{"formula": "Y2EuS4", "sg": "I-42d", "xc": "r²SCAN", "ΔHf [eV/atom]": -2.39}
{"formula": "WBaRa2O6", "sg": "R-3", "xc": "HSE06", "ΔHf [eV/atom]": -2.63}